With r2SCAN+rVV10, we obtain for K6ZnBi5 in Pmmn, orthorhombic a mass per unit volume of 4.67 g/cm^3, an energy relative to the most stable decomposition products of -7 meV per atom, a cohesive energy E_c of 2.13 eV atom⁻¹ and a total density of states (TDOS) at E_F of 0.21 per eV per atom.